formula, symmetry, case, theory, remark, result
Hf2Pt2S3Se5, Cm, "sheet, 1 layer", optB88-vdW, doubtful, electron affinity 5.02 eV
Bi2 S4 Sr3 Te2, No. 166, "neutral S-site vacancy (VS) (next to 6 Sr), 33-atom supercell", r2SCAN+D3(BJ), -, mean outward shift of the defect site's first shell of neighbours 0.013 Å; largest shift of a host atom 0.018 Å